{"formula": "h-BN", "sg": "P63/mmc", "case": "O on N's site next to interstitial H, at the measured lattice, charge +1, spin 1/2, about Cs symmetry, nucleus: B with 3 N at 1.44 to 1.46 Å, 2.35 Å from the atom with the most spin, mean of 2 alike", "xc": "HSE", "¹¹B quadrupolar coupling constant C_Q [MHz]": 3.71, "asymmetry parameter of the electric-field-gradient (EFG) tensor": 0.16, "local spin population from Voronoi analysis [electrons]": 0.004, "N_s↑ − N_s↓ in the atom's PAW sphere [electrons]": -0.001, "p-projected spin magnetization within the atom's PAW sphere [electrons]": 0.001}